Calculated properties

monoclinic CsKIn2Sb8 [P2], temperature: 600, carriers: electrons, doping: 19 / r²SCAN's bands with HSE06's correction to the gap (with spin-orbit coupling) / theoretical band-gap energy (incl. SOC) 1.48 eV
hexagonal Au4InGa3O8 [P63/mmc] / DFT-HSE06 / theoretical band-gap energy (incl. SOC) 0.83 eV
orthorhombic BaSbTe3 [P212121], temperature: 900, carriers: holes, doping: 19 / r²SCAN's bands with HSE06's correction to the gap (with spin-orbit coupling) / theoretical band-gap energy (incl. SOC) 0.76 eV
Mg7Ge2Bi2 [P-4m2] / DFT-HSE06 / theoretical band-gap energy (incl. SOC) 0.43 eV / ΔE vs. competing phases 15 meV atom⁻¹